Compound; Space group; System; Functional; Remark; Surface energy per unit area [J m⁻²]
CuCrS2; R3m; (11-20) surface, 6.9 Å film; DFT (PBEsol); -; 0.75
Li3Al2GaO6; P31m; (10-10) facet, 9.3 Å film; MACE-MPA-0 (machine-learned potential); -; 0.99
MgZnO2; P3m1; (11-20) facet, 8.2 Å film; DFT-LDA; doubtful: it includes the strain energy of another functional's geometry; 1.49
AgCu6; C2/m; (001) surface, 17.2 Å film; DFT-LDA; doubtful: it includes the strain energy of another functional's geometry; 2.62